DFT results

transition state in the aqueous oxidation of the Ge-H bond of GeH2(SiH3)-H (a cluster model of SiGe) by H2O2, 3 further explicit waters, etchant at 1 mol/L, one-step oxidation; at this point: Ge-O forms, H-O forms, Ge-H breaks, O-O breaks and 4 H transfers by ωB97M-V/SMD//B3LYP-D4 (remark: probably too high, as this functional overestimates saddles with a long O-O bond) -> Ge-H Wiberg bond order (bond to the leaving group) 0.58, intrinsic atomic orbital charge on the central Ge 0.30 e, intrinsic atomic orbital charge on the leaving H 0.06 e, Ge-O Wiberg bond order (forming bond) 0.14
monoclinic hafnium oxide, Pd_Hf center, net spin moment: 1 μB for charge -1, 0 μB for charge -2, metastable defect configuration for charge -2 by HSE (remark: a lower electronic state was found; the host also self-traps holes; such energies were too low in their lab check) -> vertical emission energy if radiative (hole capture at charge -2) 2.27 eV, vertical photoionization energy (hole release from charge -1) 4.44 eV
amorphous oxide with a metal composition of In:Ga:Zn = 4:2:3, 24 Zn atoms, sample 3, generated by quenching, no defect introduced by LAK on r2SCAN geometries (remark: such values missed their lab check; a learned potential made the glass) -> mean size of the quadrupole coupling C_Q of ⁶⁷Zn (over all) 24.3 MHz, mean size of the quadrupole coupling C_Q of ⁶⁷Zn (over the 19 bonded to 4 O) 21.8 MHz, mean size of the quadrupole coupling C_Q of ⁶⁷Zn (over the 3 bonded to 5 O) 22.4 MHz
the reaction Ta(NH2)Cl2* → TaCl2* + NH2* on N-terminated ε-TaN(10-11) by RPBE//rev-vdW-DF2 (remark: this method puts whole depositions too far uphill) -> reaction energy (each species adsorbed separately) -0.33 eV
silicon oxidation by aqueous Br2 in the cluster approximation (Si-Si bond of Si(SiH3)2(OH)-SiH3), microsolvated by 3 additional waters, 1 mol/L etchant, concerted oxidation by ωB97M-V/SMD//B3LYP-D4 (remark: this method missed its lab check) -> electronic energy of the transition state relative to the separated reactants (2 Si-Br bonds form, Si-Si breaks and Br-Br breaks) 10.2 kJ/mol, electronic energy of the product complex relative to the separated reactants -396.2 kJ/mol
bare AlN(10-10), band of the antisymmetric C-H stretch of CH3 bonded to Si (the higher in wavenumber of 2 such; 2 modes per cell) at the reacting site after the step SiMe3(NMe2) → SiMe3* + NMe2*, A_cell = 0.9 nm² by r2SCAN+rVV10 (remark: the product may have lower forms) -> mean length of the stretching bonds 1.089 Å, Cartesian force constant between the bond's two atoms (along the bond) 31.0 eV/Å²
AlH(N(CH3)3)* dissociation to Al(N(CH3)3)* and H* on the Cu(111) surface by optB88-vdW//rev-vdW-DF2 (remark: the same calculation in rev-vdW-DF2 missed its lab check) -> activation barrier from the adsorbed reactant 0.39 eV
amorphous In-Ga-Zn oxide (In:Ga:Zn = 1:3:6), O atom (bonded to 1 In, 1 Ga and 2 Zn; 2.39 Å from the defect) at an O vacancy holding one H (charge +1; as H on metal; the missing O was bonded to 2 In, 1 Ga and 1 Zn; nearest metals In at 1.8 Å, Zn at 2.2 Å, Ga at 2.2 Å, In at 2.5 Å and Zn at 3.4 Å) by LAK on r2SCAN geometries (remark: such values missed their lab check; a learned potential made the glass; includes a lasting rearrangement of the glass) -> quadrupole coupling C_Q of ¹⁷O -1.80 MHz